Calculated properties

According to the RPA on a reaction (on r2SCAN's orbitals, with some energies from vdW-DF-cx), Ge2Se3 in R-3m (reaction: release_Se) (remark: from its rivals) has a RPA energy of the decomposition reaction yielding solid selenium of -0.09 eV per Se atom.